Simulation summary

| Formula | Symmetry | System | Functional | Remark | Result |
|---|---|---|---|---|---|
| RuMoP | P-62m | - | optB88-vdW | - | density of states at the Fermi level 0.774 states/eV per atom |
| TiGe2 | Immm | - | r²SCAN | - | density of states at the Fermi level 0.533 states/eV per atom; ⟨v_F⟩ 6.312 10⁵ m/s |
| ordered PbSi1.5Ge2.5 | I-4m2, #119 | - | GGA-PBE | - | density of states at the Fermi level 0.043 states/eV per atom |
| MoSSe3V | P3m1, #156 | - | GGA-PBEsol | - | density of states at the Fermi level 0.229 states/eV per atom; degree of spin polarisation around E_F -27.65 %; largest local spin magnetic moment μ_spin 1.030 μB |
| Cr2O6RbY | P4/mmm, #123 | -2.4% uniaxial strain along [100] | GGA-PBE | - | density of states at the Fermi level 0.409 states/eV per atom; degree of spin polarisation around E_F 100 %; largest local spin magnetic moment μ_spin 1.606 μB; strain energy 4.194 meV per atom; uniaxial tensile stress (negative in compression) -4.799 GPa |
| MgP2Se6Ti | C2, #5 | - | PBE+D3(BJ) | not the ground state | density of states at the Fermi level 0.572 states/eV per atom; degree of spin polarisation around E_F 62.29 %; largest local spin magnetic moment μ_spin 0.749 μB |
| Ge2O5Sb2 | P-3m1, #164 | - | DFT-LDA | - | density of states at the Fermi level 0.115 states/eV per atom |
| O3PTi | - | freestanding sheet | WC | - | density of states at the Fermi level 0.287 states/eV per atom; degree of spin polarisation around E_F -73.69 %; largest local spin magnetic moment μ_spin 0.820 μB |
| CHfN2Zr2 | P3m1, #156 | at 4 GPa | DFT-LDA | - | density of states at the Fermi level 0.313 states/eV per atom |
| Cd3SeTe2 | P-6m2, #187 | - | GGA-PBEsol | - | density of states at the Fermi level 0.312 states/eV per atom |
| IrSe2 | P-3m1, #164 | - | DFT-LDA | - | density of states at the Fermi level 0.575 states/eV per atom; ⟨v_F⟩ 4.660 10⁵ m/s |
| BNi6Pb2 | P-62m, #189 | - | GGA-PBE | - | density of states at the Fermi level 0.545 states/eV per atom |